Computed values

| Compound | Case | Functional | Remark | S–T gap E_singlet − E_triplet (without ZPVE) [eV] |
|---|---|---|---|---|
| gaseous NbMe4⁻ | triplet, anion of: tetramethylniobium | B2GP-PLYP-D3(BJ)//ωB97X-D3(BJ) | the singlet is spin-contaminated, so the true gap is probably about twice this | 0.35 |
| gaseous SbI2⁻ | triplet, anion of: antimony diiodide | r2SCAN-D4//ωB97X-D3(BJ) | a ground state's spin is unsure | 0.19 |